ordered Cd0.5Hg0.25Zn0.25Te (P-42m, no. 111) by DFT-LDA → computed widest DOS gap near the Fermi level E_F 0.234 eV, computed occupied-unoccupied gap 0.234 eV